Relaxed structures from a DFT study of Au on Ga's site at the Ga core of the 90° Shockley partial in GaAs (F-43m)

They can include metastable forms and reference structures, such as a clean host or a free molecule. Learned potentials proposed many of the starting structures, and made any amorphous part.

The defect in the dipole's cell (As288AuGa287, charge -2), relaxed in r2SCAN:
576
Lattice="19.6274 -19.6999 0.0151 21.968 19.6999 -0.0305 0 0 16.0337" pbc="T T T"
As 22.635 -13.539 0.006
Ga 17.998 -12.712 0.01
As 10.973 -10.27 0.016
As 17.967 -10.251 0.009
As 24.886 -10.241 0.002
Ga 20.287 -9.435 0.009
As 20.318 -6.978 0.012
As 27.202 -6.98 0.009
Ga 22.636 -6.153 0.01
Ga 29.504 -6.179 0.024
Ga 8.586 -6.138 0.014
As 8.498 -3.686 0.023
As 22.744 -3.699 0.015
As 29.548 -3.736 0.022
Ga 3.82 -2.87 0.011
Ga 18.167 -2.867 0.001
Ga 25.06 -2.859 0.002
As 3.509 -0.411 0.045
As 25.366 -0.416 0.001
Ga 1.155 0.418 0.001
As 28.129 2.816 0
As 35.443 2.818 -0.004
As 7.669 2.894 0.013
As 21.129 2.864 0.004
As 14.362 3.019 0.001
Ga 30.541 3.566 0.049
Ga 23.467 3.694 0.003
Ga 37.748 3.706 -0.019
Ga 16.641 3.755 0.015
As 30.588 6.071 0.016
As 16.716 6.191 0.011
As 23.577 6.153 0.003
Ga 32.923 6.933 -0.012
Ga 12.141 7.014 -0.012
Ga 19.008 6.994 0.004
Ga 25.908 6.967 0.007
As 12.134 9.442 -0.007
As 19.027 9.442 0
As 25.941 9.429 -0.001
Ga 14.435 10.226 0.023
Ga 28.268 10.244 0.004
Ga 21.324 10.265 -0.006
As 21.286 12.72 -0.016
As 28.239 12.709 -0.008
Ga 16.692 13.476 -0.015
Ga 23.587 13.543 -0.016
As 23.483 16 -0.028
Ga 18.855 16.799 -0.023
Ga 7.892 0.421 0.132
As 14.408 12.659 0.05
Ga 31.859 -3.022 0.171
Ga 13.838 0.642 0.267
As 32.374 -0.632 0.63
Ga 11.626 0.633 1.368
As 34.684 -0.607 1.712
As 12.247 -3.593 1.872
As 28.697 -0.452 1.949
As 10.975 2.963 1.923
As 16.991 -16.818 2.002
Ga 19.293 -15.986 2.01
As 19.175 -13.532 2.01
As 26.049 -13.496 1.998
Ga 14.462 -12.753 2.01
Ga 21.481 -12.714 2.01
As 14.46 -10.266 2.004
As 21.441 -10.259 2.01
As 28.304 -10.236 2.002
Ga 30.616 -9.486 2.01
Ga 9.812 -9.402 2.024
Ga 16.794 -9.434 2.014
Ga 23.745 -9.433 2.01
As 30.605 -7.065 2.013
As 16.829 -6.964 2.017
As 23.768 -6.981 2.013
As 9.826 -6.91 2.013
Ga 19.168 -6.153 2.016
Ga 26.072 -6.16 2.009
Ga 12.179 -6.068 1.951
As 5.021 -3.678 2.026
As 19.284 -3.693 2.022
As 26.155 -3.708 2.008
Ga 35.1 -3.017 1.984
Ga 21.623 -2.863 2.016
Ga 28.464 -2.909 2.019
Ga 14.679 -2.805 1.984
As 15.186 -0.39 2.046
As 21.9 -0.412 2.016
Ga 17.479 0.407 2.037
Ga 24.242 0.427 1.987
Ga 39.32 0.432 1.967
As 4.244 2.876 2.003
As 17.717 2.864 2.014
As 24.613 2.871 2.011
Ga 34.14 3.556 1.991
Ga 20.019 3.693 2.016
Ga 26.994 3.667 2.008
Ga 6.498 3.766 1.969
Ga 13.221 3.835 1.981
As 27.076 6.138 2.011
As 34.093 6.062 1.986
As 20.129 6.151 2.009
As 13.274 6.255 2.01
Ga 29.431 6.926 2.025
Ga 8.704 7.038 1.962
Ga 15.58 6.992 2.013
Ga 22.437 6.981 2.008
As 15.586 9.426 2.02
As 22.472 9.441 2.001
As 29.459 9.418 2.007
Ga 17.876 10.245 2.006
Ga 24.786 10.266 2.001
As 17.839 12.689 1.998
As 24.759 12.727 1.993
Ga 20.122 13.524 1.991
Ga 27.076 13.561 1.998
As 20.019 15.976 1.977
Ga 22.296 16.816 1.975
As 22.007 19.277 1.972
Ga 32.895 -6.292 2.099
Ga 7.337 -2.8 2.061
Ga 4.624 0.426 2.079
As 31.687 2.747 2.102
As 32.854 -3.87 2.199
As 6.976 -0.35 2.23
Ga 30.974 0.366 2.369
As 11.78 -0.364 3.659
Ga 35.71 0.404 3.83
Ga 11.197 -2.751 3.917
As 38.105 -0.426 3.897
Ga 27.629 0.388 3.944
Ga 9.861 3.823 3.941
As 20.441 -16.823 4.019
Ga 22.731 -15.99 4.023
As 15.677 -13.547 4.009
As 22.62 -13.541 4.02
Ga 17.999 -12.72 4.014
Ga 24.91 -12.715 4.017
As 10.979 -10.274 4.021
As 17.969 -10.259 4.014
As 24.865 -10.27 4.018
Ga 27.158 -9.459 4.01
Ga 13.302 -9.402 4.006
Ga 20.29 -9.441 4.016
As 20.321 -6.983 4.017
As 27.153 -7.031 4.017
As 13.323 -6.914 3.988
Ga 29.464 -6.319 4.016
Ga 22.638 -6.156 4.017
Ga 15.676 -6.113 4.024
Ga 8.673 -6.007 4.02
As 29.446 -3.91 4.007
As 36.24 -3.761 4.006
As 22.747 -3.7 4.018
As 15.771 -3.646 4.035
As 8.702 -3.496 4.024
Ga 3.782 -2.883 4.017
Ga 18.151 -2.854 4.031
Ga 25.064 -2.872 4.011
As 3.429 -0.428 4.025
As 25.312 -0.418 4.009
Ga 1.125 0.422 4.005
As 28.133 2.822 4.035
As 35.419 2.849 3.975
As 14.29 2.879 3.968
As 21.146 2.869 4.021
As 7.577 3.011 3.996
Ga 16.587 3.682 4.011
Ga 23.478 3.703 4.015
Ga 37.755 3.692 3.968
As 16.686 6.135 4.013
As 23.592 6.166 4.012
As 9.846 6.252 3.957
Ga 32.934 6.931 4
Ga 12.139 7.031 4.01
Ga 18.984 6.959 4.012
Ga 25.923 6.988 4.009
As 19.014 9.411 4.006
As 12.13 9.456 4.015
As 25.967 9.458 4.003
Ga 14.443 10.198 4.031
Ga 21.31 10.246 4.006
Ga 28.3 10.295 4.002
As 21.274 12.702 3.996
As 28.307 12.781 3.993
Ga 16.691 13.49 4.005
Ga 23.572 13.527 3.994
As 23.457 15.981 3.985
Ga 18.856 16.82 3.967
As 18.492 -0.41 4.09
Ga 14.07 0.405 4.054
Ga 20.831 0.418 4.053
Ga 30.564 3.591 4.104
As 30.59 6.084 4.057
As 14.429 12.622 4.058
Ga 31.665 -3.046 4.199
Ga 8.065 0.619 4.266
As 31.135 -0.643 4.694
Ga 10.3 0.608 5.292
As 28.864 -0.612 5.8
As 34.81 -0.477 5.875
Ga 39.244 0.416 5.933
As 10.94 2.926 5.916
As 16.961 -16.826 6.014
Ga 19.273 -15.998 6.024
As 19.162 -13.541 6.025
As 26.047 -13.499 6.035
Ga 14.507 -12.713 6.017
Ga 21.471 -12.723 6.028
As 21.432 -10.266 6.027
As 14.486 -10.244 6.006
As 28.307 -10.244 6.013
Ga 30.611 -9.468 6.036
Ga 9.817 -9.404 6.023
Ga 16.814 -9.425 6.019
Ga 23.736 -9.444 6.025
As 16.85 -6.963 6.017
As 23.755 -6.993 6.027
As 30.601 -7.043 6.042
As 9.828 -6.912 6.021
Ga 19.185 -6.152 6.025
Ga 26.06 -6.19 6.026
Ga 12.174 -6.062 6.008
As 5.002 -3.705 6.009
As 19.307 -3.696 6.026
As 26.123 -3.745 6.027
As 12.229 -3.574 6.007
Ga 28.428 -3.016 6
Ga 21.646 -2.866 6.03
Ga 35.08 -2.939 5.991
Ga 7.306 -2.815 6.002
As 21.953 -0.417 6.048
Ga 4.474 0.416 6.046
Ga 24.281 0.432 6.036
As 4.236 2.879 6.015
As 17.698 2.864 6.024
As 24.61 2.879 6.026
Ga 13.231 3.724 5.977
Ga 20.013 3.685 6.021
Ga 26.974 3.689 6.015
Ga 34.232 3.674 6.021
Ga 6.498 3.762 6.023
As 20.123 6.146 6.019
As 34.154 6.142 6.001
As 13.255 6.173 5.999
As 27.073 6.154 6.018
Ga 8.708 7.022 5.974
Ga 15.559 6.953 6.016
Ga 22.434 6.973 6.015
Ga 29.418 6.967 6.033
As 15.581 9.389 6.026
As 22.469 9.432 6.01
As 29.454 9.445 6.012
Ga 17.87 10.224 6.008
Ga 24.784 10.253 6.007
As 17.841 12.67 5.999
As 24.751 12.713 5.997
Ga 20.117 13.529 5.995
Ga 27.067 13.54 5.991
As 20.008 15.986 5.979
Ga 22.286 16.825 5.984
As 21.974 19.285 5.97
Ga 32.903 -6.291 6.067
As 32.87 -3.865 6.121
Ga 14.639 -2.785 6.064
As 6.748 -0.403 6.071
Ga 17.324 0.418 6.092
As 31.905 2.813 6.11
As 14.942 -0.336 6.196
Ga 32.563 0.419 6.344
As 10.172 -0.412 7.561
Ga 10.82 -2.79 7.913
Ga 35.906 0.363 7.884
Ga 9.877 3.794 7.929
As 20.442 -16.825 8.032
Ga 22.737 -15.997 8.037
As 15.678 -13.539 8.028
As 22.631 -13.54 8.034
Ga 17.997 -12.713 8.032
Ga 24.918 -12.691 8.038
As 10.981 -10.263 8.031
As 17.968 -10.251 8.031
As 24.884 -10.244 8.033
Ga 13.313 -9.425 8.014
Ga 20.289 -9.433 8.032
Ga 27.184 -9.427 8.022
As 13.353 -6.952 7.991
As 20.324 -6.974 8.035
As 27.2 -6.982 8.031
Ga 29.506 -6.187 8.045
Ga 8.596 -6.133 8.026
Ga 15.698 -6.138 8.026
Ga 22.644 -6.15 8.036
As 36.23 -3.785 7.985
As 8.507 -3.676 8.017
As 15.819 -3.679 8.028
As 22.764 -3.691 8.037
As 29.557 -3.739 8.038
Ga 3.809 -2.872 8.023
Ga 18.181 -2.867 8.037
Ga 25.09 -2.86 8.038
As 25.492 -0.418 7.971
As 38.223 -0.437 7.969
Ga 1.116 0.415 8.037
Ga 7.911 0.397 8.036
Ga 20.836 0.414 8.047
Ga 27.893 0.412 7.969
As 35.439 2.812 8.006
As 7.643 2.875 7.994
As 21.134 2.865 8.033
As 28.182 2.856 7.994
As 14.367 3.013 8.01
Ga 23.471 3.696 8.033
Ga 37.746 3.698 8.003
Ga 16.647 3.758 8.024
As 30.598 6.107 8.025
As 9.84 6.224 7.97
As 16.711 6.191 8.028
As 23.58 6.154 8.025
Ga 32.939 6.946 8.009
Ga 12.138 7.001 8
Ga 19.004 6.995 8.021
Ga 25.913 6.964 8.027
As 12.128 9.43 8.015
As 19.023 9.441 8.019
As 25.945 9.429 8.016
Ga 14.438 10.191 8.026
Ga 28.272 10.249 8.021
Ga 21.32 10.265 8.011
As 14.419 12.616 8.044
As 21.28 12.72 8.003
As 28.245 12.715 8.004
Ga 16.689 13.474 7.995
Ga 23.581 13.541 8
As 23.474 15.997 7.989
Ga 18.85 16.801 7.986
As 3.461 -0.418 8.088
As 18.497 -0.421 8.061
Ga 30.589 3.622 8.069
Ga 31.877 -3.025 8.174
Ga 13.884 0.632 8.246
As 32.404 -0.63 8.56
Ga 11.612 0.664 9.161
As 34.694 -0.611 9.762
As 12.223 -3.581 9.88
As 10.987 2.956 9.904
As 16.98 -16.823 10.028
Ga 19.284 -15.988 10.035
As 19.172 -13.534 10.033
As 26.068 -13.531 10.028
Ga 14.462 -12.753 10.033
Ga 21.479 -12.713 10.034
As 14.463 -10.266 10.029
As 21.445 -10.258 10.033
As 28.307 -10.253 10.021
Ga 30.608 -9.477 10.032
Ga 9.815 -9.408 10.04
Ga 16.796 -9.433 10.036
Ga 23.749 -9.428 10.037
As 30.596 -7.052 10.045
As 16.836 -6.963 10.044
As 23.779 -6.976 10.037
As 9.827 -6.917 10.025
Ga 19.176 -6.15 10.041
Ga 12.175 -6.063 9.96
Ga 26.084 -6.149 10.035
As 5.016 -3.686 10.033
As 26.187 -3.697 10.04
Ga 35.09 -3.026 10.001
Ga 21.646 -2.858 10.044
Ga 14.653 -2.806 10.005
As 21.98 -0.412 10.038
As 28.783 -0.449 10.046
Ga 24.362 0.413 10.016
Ga 39.284 0.423 9.992
As 4.272 2.872 10.028
As 17.696 2.866 10.036
As 24.638 2.866 10.025
Ga 34.132 3.549 10.011
Ga 27.017 3.649 10.041
Ga 6.547 3.717 10.003
Ga 20.006 3.692 10.036
Ga 13.225 3.843 9.983
As 20.121 6.15 10.026
As 27.088 6.126 10.023
As 34.098 6.06 10.005
As 13.271 6.259 10.023
Ga 29.437 6.93 10.049
Ga 8.718 7.014 9.986
Ga 15.577 6.995 10.032
Ga 22.432 6.979 10.027
As 15.583 9.427 10.04
As 22.469 9.439 10.018
As 29.46 9.42 10.023
Ga 17.871 10.25 10.023
Ga 24.783 10.262 10.017
As 17.831 12.696 10.016
As 24.756 12.724 10.008
Ga 20.115 13.528 10.007
Ga 27.074 13.552 10.01
As 20.008 15.979 9.993
Ga 22.286 16.816 9.992
As 21.977 19.273 10
Ga 32.905 -6.339 10.078
As 19.302 -3.691 10.051
Ga 28.504 -2.9 10.057
Ga 7.34 -2.841 10.058
As 15.092 -0.381 10.115
Ga 4.649 0.422 10.08
Ga 17.414 0.411 10.082
As 31.69 2.772 10.097
As 32.874 -3.944 10.162
As 7.046 -0.382 10.169
Ga 31.062 0.37 10.315
As 11.476 -0.34 11.452
Ga 11.107 -2.742 11.914
As 38.11 -0.426 11.941
Ga 35.691 0.365 11.896
As 20.455 -16.822 12.034
Ga 22.748 -15.99 12.04
As 15.67 -13.557 12.031
As 22.634 -13.539 12.036
Ga 17.991 -12.724 12.034
Ga 24.93 -12.718 12.036
As 10.979 -10.276 12.04
As 17.969 -10.262 12.034
As 24.885 -10.266 12.036
Ga 13.296 -9.392 12.025
Ga 20.29 -9.44 12.036
Ga 27.177 -9.436 12.028
As 20.331 -6.982 12.037
As 27.186 -6.999 12.038
As 13.313 -6.899 12.006
Ga 29.485 -6.21 12.048
Ga 15.668 -6.105 12.042
Ga 22.648 -6.147 12.039
Ga 8.661 -6.044 12.035
As 36.231 -3.75 12.033
As 22.775 -3.694 12.039
As 8.67 -3.545 12.031
Ga 3.792 -2.889 12.034
Ga 18.138 -2.851 12.045
As 3.467 -0.431 12.035
As 25.424 -0.417 12.047
Ga 1.143 0.422 12.013
As 35.394 2.823 12.001
As 14.243 2.907 11.998
As 21.143 2.865 12.032
As 7.696 2.953 12.026
Ga 16.557 3.682 12.03
Ga 23.483 3.692 12.03
Ga 37.725 3.678 11.992
Ga 9.982 3.783 12.014
As 16.675 6.141 12.036
As 9.866 6.222 11.976
As 23.591 6.156 12.024
Ga 32.935 6.925 12.02
Ga 12.144 7.042 12.031
Ga 18.976 6.961 12.028
Ga 25.924 6.975 12.023
As 19.01 9.416 12.023
As 25.963 9.447 12.016
As 12.132 9.466 12.03
Ga 21.307 10.25 12.021
Ga 28.295 10.281 12.022
As 21.271 12.706 12.012
As 28.295 12.764 12.01
Ga 16.683 13.505 12.024
Ga 23.572 13.529 12.009
As 23.461 15.985 11.999
Ga 18.851 16.827 11.989
As 29.504 -3.785 12.077
As 15.752 -3.638 12.055
Ga 31.773 -2.981 12.135
Ga 25.099 -2.858 12.054
As 32.278 -0.645 12.087
As 18.474 -0.406 12.103
Ga 20.834 0.414 12.051
Ga 13.827 0.457 12.059
As 28.151 2.818 12.065
Ga 30.56 3.585 12.121
As 30.595 6.081 12.073
Ga 14.444 10.213 12.054
As 14.421 12.635 12.077
Ga 27.796 0.353 12.158
Ga 8.121 0.539 12.216
Au 10.38 0.395 13.494
As 16.96 -16.829 14.028
Ga 19.272 -15.998 14.034
As 19.166 -13.541 14.039
As 26.073 -13.526 14.04
Ga 14.488 -12.724 14.032
Ga 21.474 -12.719 14.04
As 21.44 -10.262 14.04
As 14.475 -10.249 14.022
As 28.317 -10.245 14.026
Ga 9.813 -9.408 14.043
Ga 16.806 -9.429 14.034
Ga 23.745 -9.428 14.034
Ga 30.614 -9.448 14.048
As 16.843 -6.967 14.029
As 23.775 -6.977 14.042
As 9.82 -6.916 14.041
Ga 19.179 -6.154 14.036
Ga 26.081 -6.148 14.042
Ga 12.153 -6.027 14.019
As 5.012 -3.701 14.031
As 19.301 -3.7 14.032
As 12.174 -3.529 14.021
Ga 21.641 -2.868 14.035
Ga 35.088 -2.906 14.03
Ga 7.333 -2.846 14.029
As 34.825 -0.459 13.995
As 21.952 -0.421 14.039
Ga 4.552 0.424 14.034
Ga 24.281 0.42 14.028
Ga 39.27 0.413 13.95
As 4.269 2.879 14.024
As 11.004 2.897 13.999
As 17.676 2.863 14.036
As 24.615 2.871 14.038
Ga 34.192 3.631 14.04
Ga 6.55 3.72 14.046
Ga 19.999 3.681 14.03
Ga 26.983 3.69 14.043
Ga 13.22 3.79 14.024
As 20.118 6.143 14.031
As 34.138 6.113 14.023
As 13.277 6.223 14.024
As 27.071 6.154 14.036
Ga 8.729 7.015 13.989
Ga 15.572 6.99 14.043
Ga 22.432 6.97 14.027
As 22.468 9.431 14.023
As 29.453 9.435 14.033
Ga 17.877 10.241 14.026
Ga 24.783 10.252 14.021
As 17.842 12.683 14.016
As 24.753 12.714 14.012
Ga 20.119 13.537 14.014
Ga 27.069 13.539 14.011
As 20.011 15.991 13.998
Ga 22.293 16.826 14.002
As 22.001 19.286 13.985
As 30.606 -7.021 14.055
Ga 32.903 -6.251 14.093
As 32.871 -3.83 14.137
As 26.185 -3.706 14.057
Ga 14.59 -2.763 14.069
Ga 28.468 -2.801 14.06
As 29.072 -0.456 14.065
As 6.873 -0.407 14.099
Ga 17.245 0.423 14.08
As 31.857 2.762 14.126
Ga 29.42 6.953 14.054
As 15.587 9.425 14.054
As 14.82 -0.306 14.18
Ga 32.395 0.323 14.283
As 10.133 -0.426 15.862
Ga 27.729 0.356 15.888
Ga 35.969 0.388 15.919
Ga 9.92 3.81 15.946
As 20.447 -16.825 16.036
Ga 22.739 -15.997 16.041
As 15.678 -13.535 16.04
Ga 24.921 -12.687 16.029
Ga 13.302 -9.42 16.024
Ga 27.186 -9.423 16.029
As 13.339 -6.941 15.998
Ga 15.688 -6.133 16.031
As 36.236 -3.789 16.01
As 15.804 -3.674 16.019
Ga 10.8 -2.781 15.991
As 18.483 -0.421 16.022
As 38.264 -0.437 16
Ga 20.816 0.416 16.021
As 9.843 6.239 16.004
